| Compound | Symmetry | Theory | Remark | Alloy formation enthalpy from the Cm parent compounds Hf$_{3}$S$_{3}$Se$_{2}$Te and Ti$_{3}$S$_{3}$Se$_{2}$Te [meV atom⁻¹] |
|---|---|---|---|---|
| monoclinic Hf$_{2}$TiS$_{3}$Se$_{2}$Te | Cm | r2SCAN+SOC | doubtful: it includes the strain energy of another functional's geometry | 25.92 |